First-principles data

a mean-field microkinetic model on optB88-vdW//rev-vdW-DF2 (worse than guessing on published processes) predicts that thermal ALD of Ru on Ru(0001) from Ru(C6H6)(tmm), then O2 (doses: 10 Pa for 2 s then 100 Pa for 10 s, with 5 s purges, tmm: trimethylenemethane) (remark: this model missed its lab check; the model has no sink for the precursor's carbon, so any that stays limits growth; self-limited growth, with solid RuO2 favoured) has a net Ru GPC at 300 °C of 4.4 atoms/nm².